Calculated properties

formula; symmetry; case; method; lattice thermal conductivity within one 100 nm grain (a) [W/(m K)]; lattice thermal conductivity within one 100 nm grain (b) [W/(m K)]; lattice thermal conductivity within one 100 nm grain (c) [W/(m K)]
trigonal CsV(SO₄)₂; P3̄, trigonal; evaluated at temperature T = 600 K; r2SCAN+U; 1.4; 1.4; 0.63
tetragonal Na₅Tm₄Si₄O₁₆F; I4̄, tetragonal; evaluated at temperature T = 300 K; DFT-r2SCAN; 1.5; 1.5; 2.0
ZnAl4As4Se; R3m; at 600 K; DFT-r2SCAN; 7.7; 7.7; 2.8
monoclinic BaMg₂Ga₂N₄; Cm, monoclinic; evaluated at temperature T = 600 K; DFT-r2SCAN; 2.2; 4.2; 2.1
SrGaS3; P-1; at 600 K; DFT-r2SCAN; 0.70; 0.98; 0.98
monoclinic BiCuO₂; P2₁/m, monoclinic; evaluated at temperature T = 300 K; r2SCAN+rVV10; 3.5; 4.7; 2.6
monoclinic ZrTeS₂; P2₁/m, monoclinic; evaluated at temperature T = 600 K; r2SCAN+rVV10; 3.0; 3.6; 0.44
orthorhombic VCoAs; Pnma, orthorhombic; evaluated at temperature T = 600 K; DFT-r2SCAN; 5.2; 5.7; 5.8
beta-ytterbium disilicate; -; evaluated at temperature T = 600 K; DFT-r2SCAN; 3.6; 2.1; 2.7
monoclinic Ba₂AlH₇; C2/c, monoclinic; evaluated at temperature T = 300 K; DFT-r2SCAN; 2.9; 2.1; 2.6
rhombohedral AlCr₂VO₆; R3, rhombohedral; evaluated at temperature T = 300 K; r2SCAN+U; 14; 14; 15
SrLaON; R3m; at 300 K; DFT-r2SCAN; 4.8; 4.8; 3.0
rhombohedral Ba₃SmInS₆; R3̄c, rhombohedral; evaluated at temperature T = 300 K; r2SCAN+rVV10; 1.2; 1.2; 1.7
trigonal Er₂O₂Se (erbium oxyselenide); P3̄m1, trigonal; evaluated at temperature T = 300 K; DFT-r2SCAN; 11; 11; 6.2
orthorhombic Nd₂Te₃ (neodymium(III) telluride); Pnma, orthorhombic; evaluated at temperature T = 300 K; r2SCAN+rVV10; 1.4; 2.0; 1.1
Cu2InAlTe4; I-42m; at 300 K; r2SCAN+rVV10; 4.0; 4.0; 2.8